Simulation summary

decomposition of surface-bound CH3CH2OH to surface-bound CH2CH2OH and H on Mo(110) with 10.7 coadsorbed F atoms per nm², surface cell area 1.12 nm²
functional: harmonic transition-state theory on rev-vdW-DF2
remark: this method missed its lab check on clean surfaces' barriers; the layer has a lower arrangement that the search missed; the layer rearranges into a higher form than its reference, and a lower one may exist; any barrier to entering the layer is left out
log10 of the probability of reaction per impinging gas molecule at 300 °C, provided the layer does not block it: -1.8

reaction Rh(cod)(Cp)* → Rh(cyclo[CCHCHCHCH])(cod)* + H* on Rh(111) precovered with 3.8 NH per nm², 1.57 nm² cell, cod: 1,5-cyclooctadiene
functional: harmonic transition-state theory on rev-vdW-DF2
remark: this method missed its lab check on clean surfaces' barriers; any barrier to entering the layer is left out; may be too fast, as any rise to the separated fragments isn't counted
log10 of the probability of reaction per impinging gas molecule at 300 °C, provided the layer does not block it: 0.0

the reaction H2O* → OH* + H* on Ru(10-15) precovered with 1.8 acac per nm², 1.69 nm² cell, acac: acetylacetonate
functional: harmonic transition-state theory on r²SCAN+rVV10//rev-vdW-DF2
remark: the same calculation in rev-vdW-DF2 missed its lab check on clean surfaces' barriers; the barrier may be far too high, as the path may not begin at the reactant's lowest pose; any barrier to entering the layer is left out
log10 of the probability of reaction per impinging gas molecule at 300 °C, provided the layer does not block it: -0.7

decomposition of surface-bound H2O to surface-bound OH and H on Ir(111) with 13.6 coadsorbed F atoms per nm², surface cell area 1.03 nm²
functional: harmonic transition-state theory on optB88-vdW//rev-vdW-DF2
remark: the same calculation in rev-vdW-DF2 missed its lab check on clean surfaces' barriers; any barrier to entering the layer is left out
log10 of the probability of reaction per impinging gas molecule at 300 °C, provided the layer does not block it: -2.3